Simulation summary

## Ru2Al3 (space group I4/mmm), free-standing [110] nanowire (d = 1.21 nm), 37 atoms per unit cell, composition Al22Ru15
r²SCAN results
proportion of bulk bonds up to 3.18 Å long missing from the unrelaxed as-cut structure: 22 %
proportion of under-coordinated atoms in the unrelaxed, as-cut geometry: 68 %

## tantalum mononitride (space group Fm-3m), free-standing [100] nanowire (d = 0.74 nm), 18 atoms per unit cell, composition Ta9N9
r²SCAN results
proportion of bulk bonds up to 2.64 Å long missing from the unrelaxed as-cut structure: 22 %
proportion of under-coordinated atoms in the unrelaxed, as-cut geometry: 89 %

## HfSi2 (space group Cmcm), free-standing 1.3 nm diameter [001] nanowire, 30 atoms per repeat, as Hf10Si20
r²SCAN results
proportion of bulk bonds up to 3.23 Å long missing from the unrelaxed as-cut structure: 18 %
proportion of under-coordinated atoms in the unrelaxed, as-cut geometry: 67 %